DFT results

| crystal | case | functional | remark | core-level C 1s binding-energy shift (relative to C bonded to 2 H, C and Zn in gaseous ZnEt2) [eV] | initial-state part of the C 1s shift (relative to C bonded to 2 H, C and Zn in gaseous ZnEt2) [eV] | final-state (screening) part of the C 1s shift (relative to C bonded to 2 H, C and Zn in gaseous ZnEt2) [eV] |
|---|---|---|---|---|---|---|
| SiO2(101) (α-cristobalite, single SiOH: 4.9 nm⁻²) | C atom (in C2H5Zn; bonded to 2 H, C and Zn) of the adsorbed product of the step O-SiMe3* + ZnEt2 → O-ZnEt* + SiMe3Et (earlier: SiMe3(NMe2) binds at O-H and loses NMe2 as HNMe2), coverage 0.61 per nm² | r²SCAN ΔSCF on r²SCAN+rVV10 geometries | not checked against measurements; the product may have lower forms | 0.24 | 0.86 | -0.62 |